Simulation summary

[rev-vdW-DF2] SnGeO3 [P-31m] (remark: doubtful): hole eff. mass (directional harmonic avg.) = 2.309 m0
[r2SCAN meta-GGA] AgCu₄Sn [No. 216]: minimum optical phonon frequency ω_min at the Γ point (imaginary modes negative) = 77.25 cm^-1
[WC] HgIn2PbI3Cl [P-1], P1 order with 47% unlike pairs (remark: doubtful: it includes the strain energy of another functional's geometry): relative energy taking the Cm atomic ordering with 42% unlike-species pairs as zero = 15.21 meV per atom
[HSE06 hybrid DFT] Hf2V3Rh [R-3m], -1% biaxial strain in the (0001) plane: calculated energy band gap = 0.00 eV
[r2SCAN meta-GGA] Ge₆Se₅Te [No. 12]: formation energy = -0.11 eV atom⁻¹
[GW (G0W0 from HSE06)] CH4N2Te [Pnma]: calculated energy band gap = 5.01 eV
[r2SCAN meta-GGA] V5Al4 [I4/mmm], +0.5% biaxial strain in the (110) plane: out-of-plane strain ε⊥ for the (110) orientation = -0.399 %
[rVV10] Co₃PdS₄Se₄ [No. 12]: minimum optical phonon frequency ω_min at the Γ point (imaginary modes negative) = 93.14 cm^-1
[HSE06 hybrid DFT] AsPt₅Sc [No. 123], on the lattice of ScPt5P: B0 = 263 GPa
[DFT-LDA] CuIr₇ [No. 225], -3% biaxial strain in the (001) plane, other dimensions held (remark: doubtful: the average over energy may be far from the value at the Fermi level itself, and can even change the other way): N(E) within ~0.2 eV of EF = 1.213 states/eV per atom
[DFT (PBEsol)] O₈VW₃ [No. 6], on the lattice of Ti3VO8: N(E) within ~0.4 eV of EF = 0.550 states/eV per atom, degree of spin polarisation around EF = 5.36 %, largest local magnetic moment (spin contribution) = 1.280 μB
[DFT-LDA] orthorhombic perovskite BaO₃Ti: hole eff. mass (directional harmonic avg.) = 1.392 m0
[PBEsol+D3(BJ)] CdCl₄K₂ [No. 12]: average volume per atom = 24.3 Å^3/atom
[r²SCAN-L] ordered Cd₀.₂Zn₀.₈S₀.₄Se₀.₆ [No. 119]: electron band mass = 0.14 m0
[DFT (PBEsol)] CdGeS₄Tl₂ [No. 121]: minimum optical phonon frequency ω_min at the Γ point (imaginary modes negative) = 24.06 cm^-1
[DFT (PBEsol)] NbRh₂Zn [No. 225]: average volume per atom = 14.4 Å^3/atom